Computed values

Kurrol's salt (NaPO3) (P21/c) | r²SCAN | Debye average elastic wave velocity (vm): 3.32 km/s | longitudinal sound velocity along the fastest direction: 5.64 km/s | minimum sound velocity over all directions: 2.33 km/s | characteristic acoustic impedance of the polycrystalline material: 13.8 MRayl | Cahill minimum thermal conductivity κ_min at room temperature: 1.01 W/m-K
La2OS2 (P21/c) | r²SCAN | Debye average elastic wave velocity (vm): 2.92 km/s | longitudinal sound velocity along the fastest direction: 5.20 km/s | minimum sound velocity over all directions: 2.21 km/s | characteristic acoustic impedance of the polycrystalline material: 25.9 MRayl | Cahill minimum thermal conductivity κ_min at room temperature: 0.66 W/m-K
Ba3Sr4O7 (Immm) | r²SCAN | Debye average elastic wave velocity (vm): 3.23 km/s | longitudinal sound velocity along the fastest direction: 5.27 km/s | minimum sound velocity over all directions: 2.76 km/s | characteristic acoustic impedance of the polycrystalline material: 28.0 MRayl | Cahill minimum thermal conductivity κ_min at room temperature: 0.78 W/m-K
LaYO2(O2) (Cm) | r²SCAN | Debye average elastic wave velocity (vm): 3.52 km/s | longitudinal sound velocity along the fastest direction: 6.70 km/s | minimum sound velocity over all directions: 2.50 km/s | characteristic acoustic impedance of the polycrystalline material: 35.3 MRayl | Cahill minimum thermal conductivity κ_min at room temperature: 1.02 W/m-K
La5AlSi2O13 (Pm) | r²SCAN | Debye average elastic wave velocity (vm): 3.56 km/s | longitudinal sound velocity along the fastest direction: 6.74 km/s | minimum sound velocity over all directions: 3.01 km/s | characteristic acoustic impedance of the polycrystalline material: 33.4 MRayl | Cahill minimum thermal conductivity κ_min at room temperature: 1.02 W/m-K
CsYZnTe3 (Cmcm) | r²SCAN | Debye average elastic wave velocity (vm): 1.68 km/s | longitudinal sound velocity along the fastest direction: 3.49 km/s | minimum sound velocity over all directions: 0.98 km/s | characteristic acoustic impedance of the polycrystalline material: 13.6 MRayl | Cahill minimum thermal conductivity κ_min at room temperature: 0.29 W/m-K
Cu2ZnSnS4 (I-4) | r²SCAN | Debye average elastic wave velocity (vm): 2.92 km/s | longitudinal sound velocity along the fastest direction: 5.46 km/s | minimum sound velocity over all directions: 2.04 km/s | characteristic acoustic impedance of the polycrystalline material: 23.5 MRayl | Cahill minimum thermal conductivity κ_min at room temperature: 0.72 W/m-K
CuAl3As2Se2 (P-4m2) | r²SCAN | Debye average elastic wave velocity (vm): 3.27 km/s | longitudinal sound velocity along the fastest direction: 5.74 km/s | minimum sound velocity over all directions: 2.39 km/s | characteristic acoustic impedance of the polycrystalline material: 22.8 MRayl | Cahill minimum thermal conductivity κ_min at room temperature: 0.73 W/m-K
monoclinic LuOF | r²SCAN | Debye average elastic wave velocity (vm): 2.97 km/s | longitudinal sound velocity along the fastest direction: 5.50 km/s | minimum sound velocity over all directions: 2.04 km/s | characteristic acoustic impedance of the polycrystalline material: 44.4 MRayl | Cahill minimum thermal conductivity κ_min at room temperature: 0.92 W/m-K
Y2GaTe (Cmcm) | r²SCAN (remark: metallic, and in good metals electrons carry most of the heat) | Debye average elastic wave velocity (vm): 2.94 km/s | longitudinal sound velocity along the fastest direction: 5.23 km/s | minimum sound velocity over all directions: 2.37 km/s | characteristic acoustic impedance of the polycrystalline material: 26.8 MRayl | Cahill minimum thermal conductivity κ_min at room temperature: 0.59 W/m-K
LaCu3Cr4O12 (Im-3) | r2SCAN+U | Debye average elastic wave velocity (vm): 4.96 km/s | longitudinal sound velocity along the fastest direction: 8.10 km/s | minimum sound velocity over all directions: 4.31 km/s | characteristic acoustic impedance of the polycrystalline material: 48.8 MRayl | Cahill minimum thermal conductivity κ_min at room temperature: 1.51 W/m-K
Zn2TiO4 (P4322) | r²SCAN | Debye average elastic wave velocity (vm): 3.90 km/s | longitudinal sound velocity along the fastest direction: 7.45 km/s | minimum sound velocity over all directions: 2.81 km/s | characteristic acoustic impedance of the polycrystalline material: 37.8 MRayl | Cahill minimum thermal conductivity κ_min at room temperature: 1.28 W/m-K
chalcopyrite MgSnAs2 | r²SCAN | Debye average elastic wave velocity (vm): 2.64 km/s | longitudinal sound velocity along the fastest direction: 4.74 km/s | minimum sound velocity over all directions: 1.87 km/s | characteristic acoustic impedance of the polycrystalline material: 19.5 MRayl | Cahill minimum thermal conductivity κ_min at room temperature: 0.53 W/m-K
CaNb2O4 (Pbcm) | r²SCAN | Debye average elastic wave velocity (vm): 4.34 km/s | longitudinal sound velocity along the fastest direction: 8.37 km/s | minimum sound velocity over all directions: 2.51 km/s | characteristic acoustic impedance of the polycrystalline material: 39.4 MRayl | Cahill minimum thermal conductivity κ_min at room temperature: 1.25 W/m-K
FeV3(PO4)6 (R3) | r2SCAN+U | Debye average elastic wave velocity (vm): 4.21 km/s | longitudinal sound velocity along the fastest direction: 6.85 km/s | minimum sound velocity over all directions: 3.23 km/s | characteristic acoustic impedance of the polycrystalline material: 19.1 MRayl | Cahill minimum thermal conductivity κ_min at room temperature: 1.20 W/m-K
Ca2ZnTe2S (Cmc21) | r²SCAN | Debye average elastic wave velocity (vm): 2.63 km/s | longitudinal sound velocity along the fastest direction: 4.64 km/s | minimum sound velocity over all directions: 2.06 km/s | characteristic acoustic impedance of the polycrystalline material: 16.7 MRayl | Cahill minimum thermal conductivity κ_min at room temperature: 0.50 W/m-K